Simulation summary

Formula & Space group & Case & Theory & Remark & Result \\
\hline
SiTe₂ & I4̄2d & - & PBEsol & - & volume per atom 32.4 Å^3/atom \\
Al₃As₂P & P3m1 & - & PBE & - & vt (polycrystal) 3.626 km s⁻¹; θD^el 424.1 K \\
cubic NbKO₃ & - & same cell size and shape as RbNbO₃ & r2SCAN & doubtful & effective mass of electrons 0.43 m₀ \\
Pb₂GeSi & R3m & - & MACE-MPA-0 (machine-learned potential) & - & volume per atom 29.5 Å^3/atom \\